Calculated properties

LiBeBO₃(001) slab [P1̄] by r2SCAN -> E_vac − E_VBM 6.77 eV
Cs3P7 [P41], (110) surface by r2SCAN -> E_vac − E_VBM 3.59 eV
SrYCuS₃(101) slab [Pnma] by r2SCAN+rVV10 -> E_vac − E_VBM 4.71 eV
LuZnAsO(001) slab [P4/nmm] by r2SCAN -> E_vac − E_VBM 4.37 eV